Simulation summary

intermetallic Ni₅Al₃ (space group No. 65) by r2SCAN meta-GGA => formation energy -0.56 eV per atom
RhIn2 (space group Fm-3m) by DFT (PBE) => formation energy -0.29 eV per atom